DFT results

## Gd3 O12 Sb5 in I-43m, cubic
DFT-r2SCAN results
magnetic moment: 0.35 μB per atom

## Ni1 Ru1 Sn1 Zn1 in F-43m, cubic
DFT-HSE06 results
calculated band gap: 0.00 eV

## Nb1 Pd2 Ti1 in P4/mmm, tetragonal
DFT-r2SCAN results
quadrupole coupling size (Nb): 12.7 MHz
highest NQR line (Nb): 2.12 MHz
field gradient Vzz (Pd): 0.29 ×10²¹ V/m²
field gradient's asymmetry (Pd): 0.35
quadrupole coupling size (Pd): 4.55 MHz
highest NQR line (Pd): 1.34 MHz

## ordered Fe3Ga0.5Al0.5 in P4/mmm, tetragonal
DFT-r2SCAN results
colour CIELAB (L*): 84
colour CIELAB (a*): 2
colour CIELAB (b*): 8
colour CIELAB (C*): 8

## ordered Cs0.2Rb0.8I in R-3m, rhombohedral
r²SCAN+rVV10 results
electron effective mass: 0.35 electron masses

## Ta4V2Si3C3 in C2/c
DFT-r2SCAN results
electrons per atom (filled shells, Ta 5d): 4.0
band centre from the Fermi level (filled shells, Ta 5d): -3.82 eV
electrons per atom (filled shells, V 3d): 4.0
band centre from the Fermi level (filled shells, V 3d): -2.73 eV
electrons per atom (filled shells, Si 3p): 2.8
band centre from the Fermi level (filled shells, Si 3p): -4.02 eV

## C2H3Cl3GaN in Pnma, orthorhombic
r²SCAN+rVV10 results
electrons per atom (filled shells, N 2p): 3.6
band centre from the valence band top (filled shells, N 2p): -3.75 eV
electrons per atom (filled shells, H 1s): 0.6
band centre from the valence band top (filled shells, H 1s): -4.35 eV
electrons per atom (filled shells, Cl 3p): 5.4
band centre from the valence band top (filled shells, Cl 3p): -0.90 eV

## La1 O6 Ru1 Sc1 in P312, trigonal
DFT-r2SCAN results
Curie temperature: 246 K
mean field temperature: 316 K
Curie Weiss temperature: 316 K
magnon bandwidth: 129 meV

## Bi1 F8 H2 Rb1 in P-1, triclinic
DFT-HSE06 results
calculated band gap: 5.14 eV

## Br5 Ho4 Ru1 in P42/nnm, tetragonal
r²SCAN+rVV10 results
formation energy: -1.62 eV per atom

## Mn1 Ni2 in I41/amd, tetragonal
DFT-r2SCAN results
absorption of a small sphere in water (400 to 700 nm): 13 μm²/μm³
absorption of a small sphere in water (700 to 1350 nm): 5.2 μm²/μm³

## Bi2 Mo2 O13 Te2 in P-1, triclinic
DFT-r2SCAN results
calculated least direct gap with spin-orbit coupling: 2.89 eV

## Al2 La1 Rh1 in Cmcm, orthorhombic
DFT-r2SCAN results
remark: metallic, and in good metals electrons carry most of the heat
bulk over shear modulus: 2.14
longitudinal sound speed: 4.67 km/s
transverse sound speed: 2.51 km/s
mean sound speed: 2.80 km/s
Debye temperature: 304 K
minimum lattice thermal conductivity: 0.71 W/(m K)

## Cd2 H8 K1 Rb3 in P-3m1, trigonal
DFT-r2SCAN results
electrons per atom (filled shells, H 1s): 1.6
band centre from the valence band top (filled shells, H 1s): -1.12 eV

## GdZn12 in I4/mmm
DFT-r2SCAN results
remark: metallic, and in good metals electrons carry most of the heat
bulk over shear modulus: 1.50
longitudinal sound speed: 4.74 km/s
transverse sound speed: 2.81 km/s
mean sound speed: 3.12 km/s
Debye temperature: 375 K
minimum lattice thermal conductivity: 0.94 W/(m K)

## La5 Si2 Zn1 in I4/mcm, tetragonal
DFT-r2SCAN results
nearest neighbours (Si–Si): 2.51 Å
nearest neighbours (La–Si): 3.16 Å
nearest neighbours (La–Zn): 3.31 Å